Computed values

Q: What does HSE06 hybrid DFT give for a 2D slab of In3GaTeSe3 (remark: doubtful)?
A: The electron affinity is 4.2 eV.